Computed values

| compound | space group | system | functional | N-O bond distance at the defect site [Å] |
|---|---|---|---|---|
| bixbyite indium oxide | Ia-3, no. 206 | nitrogen–gallium complex (N_O–Ga_In), C1 geometry, q = +2 | RPBE at r²SCAN's lattice | 1.372 |
| monoclinic ZrO2 | P21/c | N on O's site next to Y on Zr's site, charge +1, at a 3-fold site of O, C1 symmetry | PBEsol at r²SCAN's lattice | 1.379 |